Within DFT (r2SCAN), Cu₂Al₂TeSe₃ (C2) is found to have a ratio of bulk modulus to shear modulus of 2.21, a v_l of 4.66 km/s, a shear sound velocity of 2.48 km/s, a mean sound velocity v_m of 2.77 km/s, a T_Debye of 290 K and a κ_min of 0.66 W/m·K.
Ca₂GeO₄ (Fddd) was studied in DFT (r2SCAN), where its ratio of bulk modulus to shear modulus equals 2.26, its v_l equals 6.60 km/s, its shear sound velocity equals 3.49 km/s, its mean sound velocity v_m equals 3.90 km/s, its T_Debye equals 482 K and its κ_min equals 1.3 W/m·K.
Within DFT (r2SCAN), Zn₂In₂O₅ (R3m) is found to have a ratio of bulk modulus to shear modulus of 3.23, a v_l of 5.87 km/s, a shear sound velocity of 2.75 km/s, a mean sound velocity v_m of 3.10 km/s, a T_Debye of 393 K and a κ_min of 1.2 W/m·K.
Within DFT (r2SCAN), TmPdZn (Pnma) (remark: metallic, and in good metals electrons carry most of the heat) is found to have a ratio of bulk modulus to shear modulus of 3.81, a v_l of 3.72 km/s, a shear sound velocity of 1.64 km/s, a mean sound velocity v_m of 1.85 km/s, a T_Debye of 208 K and a κ_min of 0.55 W/m·K.